First-principles data

Sc4RhPt2Zn [R-3m]
functional: PET-MAD-S 1.6 (machine-learned potential)
elastic tensor component C44: 40.24 GPa
ν_H: 0.332
speed of sound (longitudinal, polycrystalline): 4.584 km/s
transverse wave speed c_T in a polycrystalline solid: 2.297 km/s
elastic Debye temperature θ_D: 296.0 K

Ca2AsH [P4/nmm]
functional: SevenNet-l3i5 (machine-learned potential)
elastic tensor component C44: 14.69 GPa
ν_H: 0.277
speed of sound (longitudinal, polycrystalline): 4.829 km/s
transverse wave speed c_T in a polycrystalline solid: 2.682 km/s
elastic Debye temperature θ_D: 323.9 K

Sr4BiBr5 [C2/m], (010) surface, 9.2 Å film
functional: HSE06
calculated electronic band gap: 1.5 eV

SrAuAs [P6_3/mmc], (11-20) surface plane, 11.1 Å thick film
functional: TM
remark: doubtful: it includes the strain energy of another functional's geometry
E_surf: 0.9 J m⁻²

ZrTiTe4 [P2/m]
functional: mBEEF
mean density of states in a window of roughly ±0.4 eV centred on E_F: 0.376 states/eV per atom

Ba4PdAg3 [Pmm2], Au incorporated on the Pd sublattice (Au_Pd), site fraction 1/4
functional: PBEsol
energy of substitution: -0.4 eV

Hf2ZnC [R-3m], (11-20) surface, 9.7 Å film
functional: MS-B86bl
mean density of states in a window of roughly ±0.2 eV centred on E_F: 0.632 states/eV per atom

ordered BaS0.25Se0.75 [R-3m], neutral Se-site vacancy (V_Se) (site 2 of 2), 32-site supercell, all Δμ = 0 relative to the elemental phases
functional: PET-OMat-S (machine-learned potential)
E_form: 4.3 eV

FrAuSe [Cmcm], (100) surface, 7.3 Å film
functional: HSE06
valence band maximum below the vacuum level: 4.6 eV

Sc3Te4 [Cmmm]
functional: LDA
mean density of states in a window of roughly ±0.4 eV centred on E_F: 0.414 states/eV per atom

Rh3Ga2Al2 [R-3m], (0001) surface plane, 6.7 Å thick film
functional: HISS+SOC
mean density of states in a window of roughly ±0.2 eV centred on E_F: 0.422 states/eV per atom

cadmium cyanamide [R-3m], B incorporated on the C sublattice (B_C), site fraction 1/16
functional: LDA
calculated largest gap near E_F: 2.187 eV
calculated energy gap between occupied and unoccupied states: 0.000 eV

SrPbHf2O6 [Cm]
functional: PBEsol
hole effective mass (harmonic mean over directions): 1.640 mₑ
PbHfO3–SrHfO3 mixing energy (Ima2 endmembers as reference): 3.861 meV/atom

cadmium metavanadate [Amm2]
functional: WC
remark: doubtful: it includes the strain energy of another functional's geometry
E_form: -2.0 eV/atom

LaN2 [C2/c], (010) surface, 8.2 Å film
functional: r2SCAN
mean density of states in a window of roughly ±0.2 eV centred on E_F: 0.573 states/eV per atom

Ca2CuFeO3S, (100) thin film, t ≈ 8 Å, outermost Fe atoms replaced with Mn
functional: optPBE-vdW
mean density of states in a window of roughly ±0.2 eV centred on E_F: 0.253 states/eV per atom
spin polarization ratio near the Fermi energy: -30.95 %
highest spin moment of any atom: 3.422 μ_B